Computed values

Within r2SCAN+rVV10, Ba2Bi2O7 [Imma] is found to have a calculated density of 7.48 g/cc, a signed distance to the hull of all other phases (positive above) of -11 meV per atom and an E_coh of 4.58 eV/atom.
tetragonal Cs4Sb2IBr2Cl9(111) [I-4m2] was studied in r2SCAN meta-GGA (remark: may be polar), where its surface energy per unit area equals 0.11 J/m2.
Within r2SCAN meta-GGA, rhombohedral NbRh2Pd(02-21) [R-3m] is found to have an E_vac − E_F of 4.65 eV.
Within r2SCAN+rVV10, trigonal Cr2GeTe3 [P-31m] (remark: the magnetic order is undecided) is found to have a largest atom-resolved magnetic moment of 3.85 Bohr magnetons, a J_s of 0.59 T, a magnitude of the spin polarization at the Fermi level of 28 % and an energy of the lowest non-ferromagnetic order relative to the ferromagnetic state of 2 meV per magnetic atom.
monoclinic LuTe2 [C2/m] was studied in HSE06 hybrid DFT, where its calculated minimum direct band gap equals 1.55 eV.
monoclinic Ni2SnRuO6 [C2] was studied in r2SCAN+U+rVV10, where its calculated density equals 6.36 g/cc and its signed distance to the hull of all other phases (positive above) equals 164 meV per atom.
tetragonal ordered Sn0.75Ge0.25 [P-4m2] was studied in r2SCAN meta-GGA, where its atomic volume equals 32.0 Å³/atom.
tetragonal chromium sulfide chloride [I41/a] was studied in r2SCAN+rVV10, where its largest atom-resolved magnetic moment equals 2.75 Bohr magnetons, its J_s equals 0.59 T and its energy of the lowest non-ferromagnetic order relative to the ferromagnetic state equals 5 meV per magnetic atom.
orthorhombic Lu3B5O12 [Pmna] was studied in r2SCAN meta-GGA, where its atomic volume equals 9.1 Å³/atom.
Within r2SCAN meta-GGA, cubic Ir2FeAl(211) [Fm-3m] is found to have an E_vac − E_F of 4.57 eV.
Within r2SCAN+rVV10, monoclinic Cu2Te3 [P21/m] (non-spin-polarized) is found to have an atomic volume of 25.1 Å³/atom.
Within r2SCAN meta-GGA, rhombohedral Zr2VAl3 [R-3m] is found to have a ΔH_f of -0.53 eV/atom.